Computed values

| crystal | symmetry | case | method | remark | result |
|---|---|---|---|---|---|
| gas-phase dissociative electron attachment e⁻ + SiMe2F → SiMeF⁻ + CH3 | - | - | PBE0-D3(BJ)//ωB97X-D3(BJ) | not checked against measurements | reaction threshold energy from thermochemistry at 0 K 1.99 eV |
| MoO2F adsorbed on Mo(110) | - | - | detailed balance with unit sticking on optB88-vdW//rev-vdW-DF2 | the same calculation in rev-vdW-DF2 missed its lab check on binding energies | log10(k_des/s⁻¹) at 200 °C -37.4; log10(k_des/s⁻¹) at 300 °C -27.7; log10(k_des/s⁻¹) at 400 °C -21.0 |
| Mn diffusion along the Cu(111)/Ti-terminated TiN(111) coincidence interface | - | lattices matched 4:3 by surface cells, in-plane rotation 30°, TiN lattice strained to fit by -2.4% and -2.4% | RPBE | the same calculation in r2SCAN missed its lab check; an idealized interface; may depend on the cell's width | Mn interstitial/interstitialcy migration energy, [1̄01] direction 0.60 eV; Mn interstitial/interstitialcy migration energy, [12̄1] direction 0.60 eV |
| one added water molecule (whole or as two hydroxyls) in amorphous In-Ga-Zn oxide (In:Ga:Zn = 1:3:6) | - | at a site beside a void where it rests at charge 0 as two hydroxyls, with O bonded to Zn at 1.96 Å, Zn at 2.01 Å, Zn at 2.08 Å, and O bonded to Zn at 1.96 Å, Zn at 1.97 Å, Fermi level at the conduction band minimum, against water vapour | r²SCAN | a learned potential made the glass; not checked against measurements, and a related check on crystals missed; without dispersion; one site in one model | E_form, charge state 0 -1.52 eV |
| OH-terminated amorphous Al₂O₃ (7.2 OH nm⁻²) | - | reaction Mo(PhEt)2 → Mo(PhEt)* + PhEt (Mo(PhEt)2 = bis(ethylbenzene)molybdenum), 2.22 nm² supercell | optB88-vdW//r2SCAN+rVV10 | not checked against measurements; one patch of a glass that a learned potential made; other bonds change too; the slab has a lower form | ΔE, separated reactants → adsorbed products 0.45 eV; ΔE, separated reactants → separated products 1.23 eV; reaction energy for desorption of the gaseous product 0.78 eV |
| regular As-As bond near the Al₂O₃/As-terminated In₀.₅Ga₀.₅As(001) interface | - | 1.2 Å into the In0.5Ga0.5As from interface 1, the upper As-terminated (001) face of In0.5Ga0.5As against Al2O3, total charge 0, reaction: among the atoms of As-As + H2O, a step that breaks As-Al and O-H and forms As-H | r²SCAN | one path at one site in one model; a more direct path may be much lower; not checked against measurements | E_a (forward) 0.43 eV; reverse barrier 1.01 eV |
| Mg at the Σ5 (001) twist boundary in face-centred cubic Rh | - | areal solute density 1/0.72 nm⁻² | r²SCAN | only its sign was checked against measurements | Rice-Wang strengthening energy per solute atom (positive = strengthening, negative = embrittling), solute in its most stable site on either fracture surface -0.37 eV; areal change in separation energy caused by the solute, for the most favorable site on either fracture surface -0.08 J/m^2 |
| isolated neutral Li–O atom pair | - | lowest-energy state found, with respect to the isolated atoms | scalar-relativistic LDA | not checked against measurements | interaction energy ΔE_int at 1.2 Å -2.165 eV; interaction energy ΔE_int at 1.3 Å -3.238 eV |
| V_O with added N near the a-HfO₂/a-InGa₃Zn₂O₈ interface | - | 0.2 Å into the a-HfO₂ from interface 1 | TASK | one site in one model; the glass itself may hold the carrier; the passivant doesn't stay bonded at the defect; includes a wider rearrangement of the stack; the same calculation in HSE06 missed its lab check | Fermi level above the amorphous InGa₃Zn₂O₈ VBM at which charge states +4 and +3 have equal formation energy 0.98 eV |
| bare Co(0001) facet | - | reaction HfCl4 → HfCl3* + Cl* (dissociative adsorption), 0.84 nm² surface cell | RPBE//r2SCAN+rVV10 | not checked against measurements | adsorption energy before reaction, E(adsorbed) − E(separated) 0.11 eV; E_rxn (product vs. separated reactants) -0.13 eV |
| otherwise H-terminated Si(001)-(2×1) with rebonded SB steps | - | reaction Si2H6(g) → SiH3* + SiH3* (dissociative adsorption) at two neighbouring rebonded atoms at a step's foot (bare Si and bare Si), 4.73 nm² surface cell | r2SCAN+rVV10 | this method missed its lab check on barriers | ΔE‡ (from the adsorbed state) 0.27 eV; relative energy of the transition state (zero = separated reactants) -0.12 eV; reverse barrier 2.62 eV; max(E_j − E_i) over all states i and later states j of the reaction path 0.27 eV |
| reaction WF₆(g) + SiH₃N(CH₃)₂(g) → W(N(CH₃)₂)F₅(g) + SiH₃F(g) (ligand exchange) | - | - | ωB97X-D3(BJ) | - | distance between the newly bonded W and N atoms in the first product 1.91 Å; W–N Mayer bond order in the first product (new bond) 1.33; charge on W in the first product from Hirshfeld population analysis 0.89 e; interatomic distance R(Si-F) of the newly created bond in the second product 1.61 Å; Si–F Mayer bond order in the second product (new bond) 1.06; Hirshfeld partial charge q(Si) in the second product 0.43 e |
| IrH(CO)_ads on iridium (111) | - | - | rev-vdW-DF2 | this method missed its lab check | ΔE_f [Ir(s), CH₄(g), H₂O(g), H₂(g) reference] 1.65 eV |
| Ca/V co-substituted wurtzite AlN with cation-site fractions of 4.17% Ca and 2.08% V | - | fully relaxed, single Al₄₅Ca₂VN₄₈ SQS | HSE06 | the same calculation in r2SCAN+rVV10 missed its lab check | kt² 7.4 % |
| InGaZnO₄ (amorphous, low density, 5.24 g/cm³) | - | O atom (bonded to 2 In and 2 Zn at 1.90 to 2.23 Å), non-defective cell, melt-quench realization 5 | HSE06 on r2SCAN geometries | such values missed their lab check; a learned potential made the glass | ¹⁷O quadrupolar coupling constant C_Q 4.45 MHz |
| the reaction RuOF* → RuO* + F* on Ru(0001) precovered with 13.8 Zn per nm² | - | 1.02 nm² cell | optB88-vdW//rev-vdW-DF2 | the same calculation in rev-vdW-DF2 missed its lab check on clean surfaces' barriers; the surface itself rearranges | activation barrier for the back reaction starting from separately adsorbed products 0.73 eV |
| the gas-phase abstraction RuCl2(CO)3 + H → RuCl(CO)3 + HCl | - | - | PBE0-D3(BJ)//ωB97X-D3(BJ) | the same calculation in ωB97M-V missed its lab check on transition metals' reaction enthalpies | enthalpy change of the reaction at 298 K -128.9 kJ mol⁻¹ |
| Ru_Si in WSi₂(112) (tetragonal phase, Si termination, depth 2.5 Å) | - | - | RPBE on rescaled rev-vdW-DF2 geometries | the same calculation in rev-vdW-DF2 missed its lab check on pure metals | substitution energy E_sub (Ru on the Si site, elemental solid reference states) 1.75 eV; ΔE_seg (this site minus the equivalent site at 4.4 Å depth) -0.53 eV |
| H-passivated Ge(110) | - | reaction SiH2Cl2(g) + H* → SiHCl2* + H2(g) (exchange with a surface group; the two bonds swap partners) at a surface Ge atom, 1.36 nm² surface cell | HSE06-D3(BJ)//r2SCAN+rVV10 | not checked against measurements | ΔE‡ (from the adsorbed state) 2.11 eV; relative energy of the transition state (zero = separated reactants) 1.77 eV; reverse activation energy from the adsorbed products 2.34 eV; overall barrier height, largest energy difference between any state and a later, higher one, counting desorption 2.11 eV |
| amorphous SiO₂ with a surface OH density of 4.1 nm⁻² | - | Si atom (in ClSi; bonded to Cl, and to 3 O of the surface) of the adsorbed product of the step O-H* + (O)2SiCl2* → (O)3SiCl* + HCl (earlier: SiCl4 binds at O-H and loses Cl as HCl, then the grafted group loses Cl as HCl to another O-H), coverage = 0.69/nm2 | PBEsol ΔSCF on r2SCAN+rVV10 geometries | its lab check passed, but had no case like this; one small patch, and a learned potential made the glass; the surface is metastable, as it has a lower form; the product may have lower forms | Si 2p3/2 binding energy (referenced to the vacuum level of the adsorbate-free surface, calibrated to one measured line) 108.93 eV; Si 2p3/2 CLS relative to the substrate component 0.34 eV |
| perovskite SrTiO3 with 1 Zr for Ti in 4 formula units | - | (001) film at -2% biaxial strain, space group P4, pseudocubic axes a ≤ b | r2SCAN+rVV10 | not checked against measurements; for one orientation of the dopants | unit-cell dimension a 3.874 Å; b lattice parameter 3.874 Å; c lattice parameter 4.047 Å; V_cell/Z 60.73 Å³; average cation–anion–cation bond angle between linked octahedra 168.1 degrees |
| gaseous HCN | - | name: hydrogen cyanide | ωB97M-V//ωB97X-D3(BJ) | - | N 2p component of the MO emptied upon vertical ionization 52 %; C 2p component of the MO emptied upon vertical ionization 44 %; proportion of the orbital losing an electron on vertical ionization that is not described by the free atoms' occupied shells 4 %; r_rms (ionized orbital, vertical ionization) 1.0 Å |
| I elimination from adsorbed cyclo[CH(SiI₃)CHCHCHCH] to adsorbed cyclo[CH(SiI₂)CHCHCHCH] plus adsorbed I on the Si-terminated NiSi₂(111) surface | - | - | optB88-vdW//rev-vdW-DF2 | the same calculation in rev-vdW-DF2 missed its lab check | energy barrier for the surface reaction from the adsorbed initial state 0.67 eV; transition-state energy relative to the gas-phase reactant -1.13 eV |
| loss of AsH₃ from CoCl₂(AsH₃) to give CoCl₂ in the gas phase | - | - | CCSD(T)//ωB97X-D3(BJ) | not checked against measurements | D_0 0.52 eV |
| the gas-phase dissociative ionization e⁻ + CoCl2(NMe3) → CoCl(NMe3) + Cl⁺ + 2 e⁻ | - | - | r2SCAN-D4//ωB97X-D3(BJ) | not checked against measurements | reaction threshold energy from thermochemistry at 0 K 16.81 eV |
| gaseous Mg(tBu)Cl | - | name: (tert-butyl)chloromagnesium | CCSD(T)//ωB97X-D3(BJ) | not checked against measurements | ionisation energy (vertical) 8.48 eV; adiabatic ionization potential 7.75 eV; vertical electron affinity (VEA) 0.10 eV; adiabatic electron affinity (EA_a) 0.70 eV; vertical detachment energy of the anion 1.25 eV |
| 4H hexagonal CaHfO3 | - | stress-free, space group P31c | r2SCAN+rVV10 | not checked against measurements; the 4H hexagonal cell's phonons weren't tested | average bond length d_av of Ca 2.364 Å; effective coordination number of Ca 5.3; average bond length d_av of Hf 2.084 Å; effective coordination number of Hf 5.9 |
| AlCl₂* → AlCl* + Cl* on the Al-terminated θ-CuAl₂(001) surface | - | - | optB88-vdW//rev-vdW-DF2 | the same calculation in rev-vdW-DF2 missed its lab check | energy barrier for the surface reaction from the adsorbed initial state 0.45 eV |
| HfSiO₄ | I4₁/amd | Si vacancy defect (VSi), overall spin moment 1 μB when the defect charge is -3, 0 μB when it is -4, metastable arrangement when it is -4 | DD-r2SCAN | one charge is never the lowest (negative U); from an extrapolated curve; such barriers missed their lab check, and real ones can be far lower | classical barrier for hole capture at charge state -4 (configuration-coordinate diagram) 0.94 eV |
| OH-terminated amorphous Ta₂O₅ (4.7 OH nm⁻²) | - | reaction O-H* + HfCl4 → O-HfCl3* + HCl at a full inhibitor layer of acetylacetone (enol) (bound by Hacac + OH* → C5H7O2* + H2O; 3.1 per nm²), less one molecule per cell,, 1.27 nm² supercell | rev-vdW-DF2//r2SCAN+rVV10 | not checked against measurements; one patch of a glass that a learned potential made; the slab has a lower form | ΔE, separated reactants → adsorbed products -1.64 eV; ΔE, separated reactants → separated products -1.31 eV |
| amorphous In-Ga-Zn oxide (In:Ga:Zn = 4:1:1) | - | O atom (bonded to 4 In at 2.12 to 2.31 Å), defect-free, quenched sample 1 | HSE06 on r2SCAN geometries | such values missed their lab check; a learned potential made the glass | ¹⁷O quadrupolar coupling constant C_Q 2.83 MHz |
| the gas-phase reaction BH3(OH2) → BH3 + H2O | - | - | PBE0-D3(BJ) | - | B-O bond length to the leaving ligand in the reactant 1.691 Å; overall Wiberg-Mayer bond order between the leaving ligand and the rest of the complex 0.56; compliance-based force constant of the bond that breaks 99 N/m; QTAIM charge of the leaving ligand in the reactant 0.06 e; electronic dissociation energy to frozen fragments 111 kJ mol⁻¹ |